At the r²SCAN+rVV10 level, polar orthorhombic Hf0.5Zr0.5O2 with Ti substituting for 6.25% of the cations ((001)-oriented film at +2% biaxial strain, single Hf15Zr15Ti2O64 special quasirandom structure) shows an ECN of Ti of 5.4, a mean interatomic distance from Ti to its bonded neighbors of 1.981 Å, an ECN of Hf of 6.5, a mean interatomic distance from Hf to its bonded neighbors of 2.134 Å, an ECN of Zr of 6.5 and a mean interatomic distance from Zr to its bonded neighbors of 2.151 Å.